Calculated properties

mBEEF gives a neutral N vacancy (site 1 of 4) in Ga2AlN2As (Pm) (24-atom cell, from the pure elements) (remark: doubtful: it includes the strain energy of another functional's geometry) a formation enthalpy of 2.25 eV. r2SCAN gives the (110) tetragonal MgSc5Ni4 surface (No. 123) (8.9 Å film) a work function of 3.45 eV. LDA predicts that the (110) tetragonal Mg2SeTe surface (No. 123) (8.6 Å film) has an electron affinity χ of 4.46 eV. r2SCAN gives a zinc-for-aluminum substitution (Zn_Al) in tetragonal HfGaAl2 (No. 139) (1 in 18) a substitution energy E_sub of 0.57 eV. PBEsol predicts that a neutral vacancy on the silicon sublattice (V_Si) (site 2 of 4) in tetragonal CaY3Si8 (No. 115) (48-atom cell, from the pure elements) has a formation enthalpy of -0.26 eV. LDA gives the (11-20) hexagonal LaSF surface (No. 187) (8.2 Å film) an ionization potential (IP) of 5.56 eV. r2SCAN gives a neutral In-on-Te antisite (site 1 of 3) in In8Te3Se2S3 (Cm) (48-atom cell) a mean outward relaxation of the nearest neighbours around the defect of -0.073 angstrom and a maximum atomic displacement in the host lattice of 0.645 angstrom. HSE06 gives a 2D form of monoclinic FeNb2S6 (No. 12) (1 layer) (remark: doubtful: the cells may be in different spin or electronic states, so their differences needn't come from the stated change) a magnetization M of 0.24 μ_B/atom.